formula, symmetry, system, theory, remark, result
thallium rubidium lithium telluride TlRbLi2Te2, #99, -, MACE-MPA-0 (machine-learned potential), -, elastic constant C11 31.82 GPa; elastic constant C12 2.16 GPa; elastic constant C13 8.43 GPa; elastic constant C33 14.49 GPa; elastic constant C44 0.29 GPa
GeTiO3, #99, -, SCAN, -, volume 12.5 Å³/atom
Fe3CoNi12 intermetallic, #123, -, GGA-PBEsol, -, magnetic moment 1.11 μB/atom
Ni5Cu2 intermetallic, #71, -, EAM (force field), -, volume 11.2 Å³/atom
YCu2Sn2 intermetallic, #129, -1% biaxial strain in the (001) plane, GGA-PBEsol, -, volume 19.6 Å³/atom
SbNi2GaO6, R3, -, SCAN+rVV10, -, magnetic moment 0.00 μB/atom
Mg4RhPd2Ag, R-3m, -1.5% biaxial strain in the (11-20) plane, r²SCAN, -, lattice constant c 21.62 Å; density 6.922 g/cm³; mean distance to the nearest neighbour 2.652 Å; shortest distance from Ag to its first shell of neighbours 2.736 Å; longest distance from Ag to its first shell of neighbours 3.149 Å; strain normal to the (11-20) plane 1.273 %
LuFeNSe, #123, -, OFR2, not the ground state, density of states within about 0.2 eV of the Fermi level 0.803 states/eV per atom; mean Fermi velocity 2.746 10⁵ m/s; spin polarisation near the Fermi level -57.50 %; largest spin moment on one atom 2.914 μB